crystal, space group, system, method, remark, result
Cs₂SrZnBr₆, Fm3̄m, -, AM05+U, -, mean atomic volume 34.8 Å³/atom
NbVMn₂, Fm3̄m, same cell size and shape as NbVMo₂, r2SCAN+rVV10, "doubtful: the run may have ended in a false, metastable or unconverged electronic or spin state", DOS within ~0.2 eV of EF 1.789 states/eV per atom; ⟨vF⟩ 1.790 10⁵ m/s; spin polarization near EF 15.04 %; maximum local spin moment 3.347 μ_B
Zr₃Cu₄Ga₂, P6̄2m, -, HSE, without LO-TO splitting, maximum zone-center phonon frequency (no LO-TO splitting) 247 1/cm
TiSiS₄, I4₁/amd, -, GGA-PBEsol, -, K0 93 GPa
Au3AgZn4, R-3m, +1.12% shear strain between [0001] and [11-20], r2SCAN+D3(BJ)-ATM+SOC, -, DOS within ~0.2 eV of EF 0.234 states/eV per atom
MnHfSb₂, P3̄m1, -, GGA-PBEsol, -, net magnetization 0.80 μB per atom
Sc2Au4Cu2B, I4/mmm, -, HSE, -, E_f -0.26 eV atom⁻¹
AuGeTe₄, C2/m, +2.4% (010) biaxial strain, BEEF-vdW, doubtful, E(ε) − E(0) 3.753 meV/atom
AgBiOTe, P4/nmm, -, AM05, -, mean atomic volume 20.6 Å³/atom
PtPb₂, Fm3̄m, -, MACE-MPA-0 (machine-learned potential), -, softest optical mode frequency at q = 0 (negative if unstable) 81.08 1/cm
La₂RuRhGe₂, P4̄m2, -, revTPSS, -, DOS within ~0.2 eV of EF 0.476 states/eV per atom
half-Heusler NbIrGe, -, -, PBE0+SOC, -, "calculated direct gap Eg,dir 2.544 eV; arithmetic mean of the Voigt and Reuss shear moduli 92.60 GPa; polycrystalline Young's modulus (Hill) 243.0 GPa; second-order elastic constant C11 310.3 GPa; second-order elastic constant C12 168.0 GPa; second-order elastic constant C44 110.5 GPa"
Li₄AgCl₅, R3m, -1% uniaxial deformation along [11̄00], HSE, -, "calculated direct gap Eg,dir 4.210 eV"
LiInC, F4̄3m, -, PET-OMat-S+D3(BJ) (machine-learned potential), -, polycrystalline P-wave velocity 5.639 km/s; transverse acoustic velocity vT in polycrystalline form 3.468 km/s; elastic-constant Debye temperature TD 486.7 K
Ba₂ZnH₆, P3̄m1, +1.2% (0001) biaxial strain, GGA-PBEsol, -, softest optical mode frequency at q = 0 (negative if unstable) 99.31 1/cm; mean high-frequency relative permittivity 6.210; directionally averaged long-wavelength refractive index 2.492; birefringence Δn (ne − no) -0.089
beta-W, -, -1.2% (110) biaxial strain, r²SCAN, -, DOS within ~0.2 eV of EF 0.286 states/eV per atom; E(ε) − E(0) 7.848 meV/atom; mean in-plane stress σ∥ (positive = tensile) -6.568 GPa
Ba₂SiTe₄, P2₁/m, -, PBEsol+D3(BJ), -, calculated energy band gap 1.15 eV
HfPdNiGa, F4̄3m, -, r²SCAN, -, K0 175 GPa
Y₂Pd₄AlGa₃, Amm2, -, HSE, -, calculated energy band gap 0.00 eV
Cd₂Hg₂ZnTe₅, R3m, -, r²SCAN, doubtful, κph ∥ c at 300 K 0.872 W/mK
hexagonal-diamond Ge, P63/mmc, -1.2% biaxial strain in the (11-20) plane, GFN1-xTB (tight binding), -, E(ε) − E(0) 2.728 meV/atom; mean in-plane stress σ∥ (positive = tensile) -1.441 GPa
CdHg₂ZnTe₄, P4̄m2, -1% (110) biaxial strain, GGA-PBEsol, -, E(ε) − E(0) 0.810 meV/atom; mean in-plane stress σ∥ (positive = tensile) -0.424 GPa
TaNbW₂C₂, Pm, -, GGA-PBEsol, -, softest optical mode frequency at q = 0 (negative if unstable) 132.5 1/cm; electron-phonon coupling constant λ 0.337; electron mean free path at 300 K 9.496 nm
Ti₂Rh, I4/mmm, -3% uniaxial deformation along [001], GGA-PBEsol, -, mean atomic volume 14.7 Å³/atom
B₃N₂P, Imm2, -1% (100) biaxial strain, SCAN+rVV10, -, E(ε) − E(0) 3.922 meV/atom; mean in-plane stress σ∥ (positive = tensile) -7.951 GPa
WTi₂C₂Si, P6₃/mmc, -, GGA-PBEsol, -, K0 222 GPa
Cs₄RbCuO₂Te, P4/mmm, -, HISS, -, mean atomic volume 36.4 Å³/atom
CsRbK2Cd4As4, C2/m, +1.2% uniaxial strain along [001], LC-ωPBE, -, calculated energy band gap 5.31 eV
TiMoSi, Fmmm, on the lattice of ZrMoSi, r²SCAN, doubtful, electron-phonon resistivity at 300 K 92.3 μΩ-cm
LaGa₃Al, I4mm, -, MACE-MPA-0 (machine-learned potential), -, E_f -0.48 eV atom⁻¹
Sn₂SiGe₅, Cm, +2% (001) biaxial strain, PET-MAD-S 1.6 (machine-learned potential), -, softest optical mode frequency at q = 0 (negative if unstable) 54.65 1/cm
K2InBiBr6, R3, -, LDA, -, orientationally averaged effective hole mass (harmonic average) 0.298 m_0